InMg3Co in P4/mmm, no. 123 by mBEEF (remark: doubtful: the cell and its end members may not have kept one structure) -> E_mix (ref. CoIn4 and CoMg4, both Pm-3m) -76.67 meV/atom
In3MgCo in Pm-3m, no. 221 by WC (remark: doubtful: it includes the strain energy of another functional's geometry) -> E_mix (ref. CoIn4 and CoMg4, both Pm-3m) -41.20 meV/atom